Computed values

According to r2SCAN, neutral Ir on the Al site in ordered IrGa0.75Al0.25 (space group P4/mmm) (32-atom supercell, referenced to the pure elements) has a formation energy of 3.8 eV. At the PET-OMAD-S (machine-learned potential) level, a neutral Sr-site vacancy (5-fold site) in Sr3Ca2Al5Sn (space group P-6m2) (33-atom supercell, referenced to the pure elements) shows a formation energy of 2.2 eV. According to r2SCAN, neutral Ca on the Pd site (site 2 of 2) in Ca5Pd2Ge (space group Fmmm) (32-atom supercell, referenced to the pure elements) (remark: doubtful: a label or description may not fit the structure that was computed) has a formation energy of 3.6 eV. At the r2SCAN+rVV10 level, neutral Ga on the Sb site (site 6 of 6) in Ga5Al3As2Sb6 (space group Pm) (32-atom supercell, referenced to the pure elements) (remark: doubtful: it includes the strain energy of another functional's geometry) shows a formation energy of 1.3 eV.